DFT results

We ran DFT (r2SCAN) on wurtzite cadmium(II) oxide [P63mc, #186] and found that its frequency of the lowest Γ-point optical mode (negative values denote imaginary frequencies) is 58.74 cm^-1 and its κph ∥ c at 300 K is 19.91 W/m-K.
When Ba3Cd3SbAs2H3 [R3] is calculated with DFT (PBEsol), the frequency of the lowest Γ-point optical mode (negative values denote imaginary frequencies) is 58.60 cm^-1.
When TaV2SiC4 [P3m1, #156] is calculated with DFT (PBEsol), the frequency of the lowest Γ-point optical mode (negative values denote imaginary frequencies) is 73.87 cm^-1.
We ran DFT (r2SCAN) on MoGeO2 [C2/m, #12] ((010) in-plane biaxial strain of -3%, no out-of-plane cell relaxation) and found that its frequency of the lowest Γ-point optical mode (negative values denote imaginary frequencies) is 71.31 cm^-1.
We ran MACE-MPA-0 (machine-learned potential) on Ru3As2 [P-3m1] (on the lattice of Ru3P2) and found that its frequency of the lowest Γ-point optical mode (negative values denote imaginary frequencies) is 149.8 cm^-1.
When FrAgS [Cmcm, #63] is calculated with DFT (r2SCAN), the frequency of the lowest Γ-point optical mode (negative values denote imaginary frequencies) is 24.83 cm^-1, the relative permittivity εr (electronic contribution, averaged over directions) is 3.817 and the long-wavelength index of refraction (isotropic average) is 1.954.
We ran r2SCAN+D3(BJ) on LaOI [P4/nmm] and found that its frequency of the lowest Γ-point optical mode (negative values denote imaginary frequencies) is 62.88 cm^-1, its mean κ_lat (T = 300 K) is 6.014 W/m-K, its lattice thermal conductivity perpendicular to the c axis at 300 K is 8.457 W/m-K and its isotopically pure lattice thermal conductivity κ_pure at 300 K, averaged over x, y and z is 6.018 W/m-K.
When Cs2SnClBr5 [I4mm, #107] is calculated with DFT (r2SCAN), the frequency of the lowest Γ-point optical mode (negative values denote imaginary frequencies) is 31.59 cm^-1.